| Crystal | Case | Theory | Remark | H–N separation at the saddle point for the bond that forms [Å] | dTS(N–H) of the bond cleaved in the reaction [Å] | Lower bound on the saddle-point imaginary frequency [cm⁻¹] |
|---|---|---|---|---|---|---|
| pristine cubic TaN(100), distorted | reaction aniline → NHPh* + H* (by N-H scission, with the H going to the surface's N), supercell area of 1.54 nm² | r2SCAN+rVV10 | a structure isn't fully relaxed; the ideal slab's distortion is peculiar to this cell | 1.29 | 1.33 | 1479 |